DFT results

tetragonal AcNiGe₂Si (I4mm) by DFT (r2SCAN) => shear modulus of elasticity 58 GPa, Young's modulus (Y) 146 GPa
cubic SrPr₃Te₄ (Pm3̄m) by DFT (r2SCAN) => shear modulus of elasticity 26 GPa, Young's modulus (Y) 68 GPa
orthorhombic LiCd₅As₃Se (Ibca) by r²SCAN+rVV10 => shear modulus of elasticity 18 GPa, Young's modulus (Y) 49 GPa
orthorhombic CoAsO₄ (Cmmm) by DFT (r2SCAN) => shear modulus of elasticity 146 GPa, Young's modulus (Y) 370 GPa
rhombohedral KNaScInO₄ (R3m) by DFT (r2SCAN) => shear modulus of elasticity 66 GPa, Young's modulus (Y) 164 GPa
triclinic NaAsP₂O₇ (P1) by DFT (r2SCAN) => shear modulus of elasticity 20 GPa, Young's modulus (Y) 53 GPa
orthorhombic Na₂TaNbO₄ (Pmma) by DFT (r2SCAN) => shear modulus of elasticity 115 GPa, Young's modulus (Y) 281 GPa
monoclinic Tl₂MoO₄ (C2) by r²SCAN+U => shear modulus of elasticity 10 GPa, Young's modulus (Y) 27 GPa
monoclinic Ca₃N₂ (C2/m) by DFT (r2SCAN) => shear modulus of elasticity 35 GPa, Young's modulus (Y) 91 GPa
LiSc2O3 (P-3m1) by DFT (r2SCAN) => shear modulus of elasticity 77 GPa, Young's modulus (Y) 193 GPa
KGeNbO5 (Pna21) by DFT (r2SCAN) => shear modulus of elasticity 41 GPa, Young's modulus (Y) 102 GPa
rhombohedral NiPdO₃ (R3̄) by DFT (r2SCAN) => shear modulus of elasticity 86 GPa, Young's modulus (Y) 227 GPa